1. SrH₂CaO₂BrCl (Cm, monoclinic): DFT (r2SCAN) min. optical phonon freq. at Γ (imag. as negative) 71.64 1/cm, relative permittivity εr (electronic contribution, averaged over directions) 2.773, directionally averaged long-wavelength refractive index 1.665
2. Ru₃ZnSiGe (I4/mmm, tetragonal): PET-OMat-S (machine-learned potential) (remark: without LO-TO splitting) highest Γ-point phonon frequency 302 1/cm
3. CS₁₄ (R3̄m, rhombohedral), at 4.5 GPa: vdW-DF-cx min. optical phonon freq. at Γ (imag. as negative) 45.99 1/cm
4. YCrF₆ (R3̄, rhombohedral), -3% biaxial strain in the (0001) plane: hybrid DFT (HSE06) lattice constant a 5.588 Å, calculated density 3.290 g/cm^3, nearest-neighbor distance averaged over all atoms 1.937 Å, distance from yttrium to the closest atom in its first coordination shell 2.170 Å, longest Y bond length in the first coordination shell 2.170 Å
5. TiIr₂Sn (I4/mmm, tetragonal): MS0 density of states within about 0.4 eV of the Fermi energy 0.271 states/eV per atom
6. NaLiRaSnSe₄ (I4̄, tetragonal), +2.4% uniaxial strain along [001]: DFT (r2SCAN) mean lateral strain ε_lat -0.578 %
7. Hg₄CdSeTe₄ (R3m, rhombohedral): N12 formation energy from the elements -0.2 eV/atom
8. TiFeIrIn (F-43m): MACE-MPA-0 (machine-learned potential) cell volume per atom 15 Å3/atom